formula; space group; method; result
Mg₄ZnCdO₆; Pm; DFT (PBEsol); "mean Zn–neighbor distance (6 nearest neighbors) 2.126 Å; mean Cd–neighbor distance (6 nearest neighbors) 2.270 Å"
Zn₂TaN₃; C2/m; DFT (PBEsol); mean Zn–neighbor distance (6 nearest neighbors) 2.220 Å
Ni₃AlZn₂Ga; C2/m; DFT (r2SCAN); "mean Zn–neighbor distance (6 nearest neighbors) 2.456 Å; mean Al–neighbor distance (6 nearest neighbors) 2.453 Å"
Mg₂ZnO₃; P2/m; DFT (PBEsol); mean Zn–neighbor distance (6 nearest neighbors) 2.129 Å
ordered Zn₀.₅Cd₀.₅O₂; P2₁/c; DFT (PBEsol); "mean Zn–neighbor distance (6 nearest neighbors) 2.129 Å; mean Cd–neighbor distance (6 nearest neighbors) 2.282 Å"
MgZnPb₆S₆Se₂; Imm2; hybrid DFT (HSE06); mean Zn–neighbor distance (6 nearest neighbors) 2.774 Å
MgZnVO4; Imma; DFT (r2SCAN); mean Zn–neighbor distance (6 nearest neighbors) 2.094 Å
MgZnPb6S8; P-1; DFT (PBEsol); mean Zn–neighbor distance (6 nearest neighbors) 2.629 Å